DFT results

Gallium at the germanium position in Ge1 Li1 Pt1 Sc1 (space group F4̄3m, #216) (substituted fraction x = 1/8) was studied in DFT-r2SCAN, where its lattice parameter a equals 6.263 Å, its doped-site bond distance d_avg, averaged over the 8 nearest neighbours equals 2.706 Å and its ΔV/V (per-atom volumes) equals 0.287 %.
Within DFT-PBEsol, the (100) surface plane of Pd2 Sn1 Ti1 (space group I4/mmm, #139) (d_slab = 6.4 Å) is found to have a specific surface energy of 1.64 J/m².
Ca2 Cu1 Ge2 (space group C2/m, #12) was studied in DFT-r2SCAN, where its bulk modulus K equals 60 GPa.
Within DFT-HSE06, selenium at the nitrogen position (site 1 of 2) in gamma-Nb₄N₃ (space group I4/mmm, #139) (substituted fraction x = 1/15) is found to have a substitution energy E_sub of 4.17 eV.